crystal	symmetry	functional	ΔE$_f$ [eV per atom]
ZnAgPO$_4$	I$\bar{4}$	r²SCAN+D3(BJ)	-1.8